Simulation summary

Q: What does PBE0-D3(BJ)//ωB97X-D3(BJ) give for the gas-phase dissociative electron attachment e⁻ + PtMe(cod) → PtMe⁻ + cod (cod: 1,5-cyclooctadiene) (remark: not checked against measurements)?
A: The minimum energy thermochemically required for the reaction at 0 K is 0.87 eV.

Task: estimate the B2GP-PLYP-D3(BJ)//ωB97X-D3(BJ) result for the gas-phase ion-pair formation e⁻ + ZnH(NiPr2) → ZnH⁻ + NiPr2⁺ (rearranged) + e⁻ (remark: not checked against measurements).
Answer: minimum energy thermochemically required for the reaction at 0 K 7.49 eV

Q: What does ωB97M-V//ωB97X-D3(BJ) give for the gas-phase ion-pair process e⁻ + TiF(OH) → TiF⁺ + OH⁻ + e⁻ (remark: not checked against measurements)?
A: The minimum energy thermochemically required for the reaction at 0 K is 10.31 eV.

Q: What does r2SCAN-D4//ωB97X-D3(BJ) give for the gas-phase dissociative ionization e⁻ + PMe2(NHtBu) → PMe2 + NHtBu⁺ (rearranged) + 2 e⁻ (remark: not checked against measurements)?
A: The minimum energy thermochemically required for the reaction at 0 K is 7.96 eV.

Q: What does ωB97M-V//ωB97X-D3(BJ) give for the gas-phase dissociative electron attachment e⁻ + TiCp2Cl2 → TiCp2Cl + Cl⁻ (remark: not checked against measurements)?
A: The minimum energy thermochemically required for the reaction at 0 K is -0.63 eV.

Q: What does CCSD(T)//ωB97X-D3(BJ) give for the gas-phase electron-impact dissociative ionization e + ZrFCl2 → ZrFCl⁺ + Cl + 2e (remark: not checked against measurements)?
A: The minimum energy thermochemically required for the reaction at 0 K is 12.59 eV.

Task: estimate the PBE0-D3(BJ)//ωB97X-D3(BJ) result for the gas-phase dissociative ionization e⁻ + SiH(OEt)2 → SiH(OEt) + OEt⁺ (rearranged) + 2 e⁻ (remark: not checked against measurements).
Answer: minimum energy thermochemically required for the reaction at 0 K 9.67 eV

Q: What does ωB97M-V//ωB97X-D3(BJ) give for the gas-phase dissociative ionization e⁻ + SnMeI → SnI⁺ + CH3 + 2 e⁻ (remark: not checked against measurements)?
A: The minimum energy thermochemically required for the reaction at 0 K is 9.33 eV.

Q: What does r2SCAN-D4//ωB97X-D3(BJ) give for the gas-phase dissociative ionization e⁻ + CoMe(CO)2 → CoMe(CO) + CO⁺ + 2 e⁻ (remark: not checked against measurements)?
A: The minimum energy thermochemically required for the reaction at 0 K is 15.05 eV.

Q: What does r2SCAN-D4//ωB97X-D3(BJ) give for the gas-phase dissociative ionization e⁻ + SiMe3(nBu) → SiMe2(nBu) + CH3⁺ + 2 e⁻ (remark: not checked against measurements)?
A: The minimum energy thermochemically required for the reaction at 0 K is 13.78 eV.

Task: estimate the PBE0-D3(BJ)//ωB97X-D3(BJ) result for the dipolar dissociation (DD) channel e⁻ + CoOF → O⁻ + [CoF]⁺ + e⁻ (gas phase) (remark: not checked against measurements).
Answer: minimum energy thermochemically required for the reaction at 0 K 11.65 eV

Task: estimate the PBE0-D3(BJ)//ωB97X-D3(BJ) result for the gas-phase ion-pair formation e⁻ + MoCpH(CO)3 → MoCpH(CO)2⁻ + CO⁺ + e⁻ (remark: not checked against measurements).
Answer: minimum energy thermochemically required for the reaction at 0 K 14.51 eV

Task: estimate the PBE0-D3(BJ)//ωB97X-D3(BJ) result for the gas-phase dissociative electron attachment e⁻ + ZnF(acac) → Zn(acac)⁻ + F (acac: acetylacetonato) (remark: not checked against measurements).
Answer: minimum energy thermochemically required for the reaction at 0 K 3.86 eV

Task: estimate the PBE0-D3(BJ)//ωB97X-D3(BJ) result for the gas-phase dissociative electron attachment e⁻ + MgCl(NHMe) → MgCl + NHMe⁻ (remark: not checked against measurements).
Answer: minimum energy thermochemically required for the reaction at 0 K 2.63 eV

Task: estimate the CCSD(T)//ωB97X-D3(BJ) result for the gas-phase dissociative ionization e⁻ + SbH2(SiMe3) → SbH2⁺ + SiMe3 + 2 e⁻ (remark: not checked against measurements).
Answer: minimum energy thermochemically required for the reaction at 0 K 11.17 eV

Q: What does B2GP-PLYP-D3(BJ)//ωB97X-D3(BJ) give for the gas-phase dissociative ionization e⁻ + B(CH2tBu)Cl2 → B(CH2tBu)Cl + Cl⁺ + 2 e⁻ (remark: not checked against measurements)?
A: The minimum energy thermochemically required for the reaction at 0 K is 17.96 eV.

Task: estimate the CCSD(T)//ωB97X-D3(BJ) result for the gas-phase DEA channel Mo(NH2)4 + e⁻ → Mo(NH2)3 + NH2⁻ (remark: not checked against measurements).
Answer: minimum energy thermochemically required for the reaction at 0 K 2.28 eV

Task: estimate the CCSD(T)//ωB97X-D3(BJ) result for the gas-phase DEA channel ZnH(SiH3) + e⁻ → ZnH + SiH3⁻ (remark: not checked against measurements).
Answer: minimum energy thermochemically required for the reaction at 0 K 1.62 eV

Task: estimate the r2SCAN-D4//ωB97X-D3(BJ) result for the gas-phase dissociative electron attachment e⁻ + MoCl5(NHtBu) → MoCl5⁻ + NHtBu (remark: not checked against measurements; the neutral has a lower form).
Answer: minimum energy thermochemically required for the reaction at 0 K -2.39 eV

Q: What does CCSD(T)//ωB97X-D3(BJ) give for the gas-phase dissociative electron attachment e⁻ + SeH(NHMe) → Se(NHMe)⁻ + H (remark: not checked against measurements)?
A: The minimum energy thermochemically required for the reaction at 0 K is 1.37 eV.

Task: estimate the r2SCAN-D4//ωB97X-D3(BJ) result for dissociative electron attachment to gas-phase PdOBr yielding PdBr⁻ + O (remark: not checked against measurements).
Answer: minimum energy thermochemically required for the reaction at 0 K 1.10 eV

Task: estimate the r2SCAN-D4//ωB97X-D3(BJ) result for the gas-phase dissociative ionization e⁻ + GeCl2(NMe2)2 → GeCl2(NMe2) + NMe2⁺ + 2 e⁻ (remark: not checked against measurements; a ground state's spin is unsure; the ion is taken intact, though it has a lower isomer).
Answer: minimum energy thermochemically required for the reaction at 0 K 11.22 eV

Q: What does PBE0-D3(BJ)//ωB97X-D3(BJ) give for the gas-phase dissociative ionization e⁻ + n-C6H14 → nBu + C2H5⁺ + 2 e⁻ (parent molecule: hexane)?
A: The minimum energy thermochemically required for the reaction at 0 K is 11.74 eV.

Task: estimate the r2SCAN-D4//ωB97X-D3(BJ) result for the gas-phase dissociative electron attachment e⁻ + TiH2 → TiH + H⁻ (remark: not checked against measurements).
Answer: minimum energy thermochemically required for the reaction at 0 K 1.91 eV

Q: What does PBE0-D3(BJ)//ωB97X-D3(BJ) give for dissociative electron attachment to gas-phase RuH2(PF3)3 yielding RuH(PF3)3⁻ + H (remark: not checked against measurements)?
A: The minimum energy thermochemically required for the reaction at 0 K is 0.15 eV.

Q: What does ωB97M-V//ωB97X-D3(BJ) give for gas-phase negative ion formation via e⁻ + CuCl(PH3) → Cu(PH3) + Cl⁻ (remark: not checked against measurements)?
A: The minimum energy thermochemically required for the reaction at 0 K is 1.43 eV.

Task: estimate the B2GP-PLYP-D3(BJ)//ωB97X-D3(BJ) result for the gas-phase dissociative ionization e⁻ + Cr(CO)6 → Cr(CO)5⁺ + CO + 2 e⁻ (remark: this method's mean absolute error is over its lab check's limit; the double hybrid and the other functionals disagree; a ground state's spin is unsure).
Answer: minimum energy thermochemically required for the reaction at 0 K 10.92 eV

Q: What does B2GP-PLYP-D3(BJ)//ωB97X-D3(BJ) give for the gas-phase dissociative ionization e⁻ + CoCl2(SMe2) → CoCl(SMe2) + Cl⁺ + 2 e⁻ (remark: not checked against measurements)?
A: The minimum energy thermochemically required for the reaction at 0 K is 16.16 eV.

Task: estimate the ωB97M-V//ωB97X-D3(BJ) result for the gas-phase dissociative ionization e⁻ + Ir(dmae) → Ir + dmae⁺ (rearranged) + 2 e⁻ (dmae: 2-dimethylaminoethoxo) (remark: not checked against measurements).
Answer: minimum energy thermochemically required for the reaction at 0 K 8.19 eV

Q: What does r2SCAN-D4//ωB97X-D3(BJ) give for the gas-phase dipolar dissociation e⁻ + FeF(CO)4 → FeF(CO)3⁻ + CO⁺ + e⁻ (remark: not checked against measurements; the double hybrid and the other functionals disagree)?
A: The minimum energy thermochemically required for the reaction at 0 K is 12.14 eV.

Task: estimate the r2SCAN-D4//ωB97X-D3(BJ) result for the gas-phase dissociative electron attachment e⁻ + SnHCl2 → SnCl2 + H⁻ (remark: not checked against measurements).
Answer: minimum energy thermochemically required for the reaction at 0 K 0.45 eV

Q: What does PBE0-D3(BJ)//ωB97X-D3(BJ) give for the gas-phase dissociative electron attachment e⁻ + MoCpMe2 → MoMe2 + Cp⁻ (remark: not checked against measurements; a ground state's spin is unsure)?
A: The minimum energy thermochemically required for the reaction at 0 K is 1.45 eV.